First-principles data

AgNa2AsO4 (Pmn2_1, no. 31) was studied in hybrid DFT (HSE06), where its theoretical band gap equals 3.29 eV.
Ag3SiF7 (Cm, no. 8) was studied in hybrid DFT (HSE06), where its theoretical band gap equals 3.06 eV.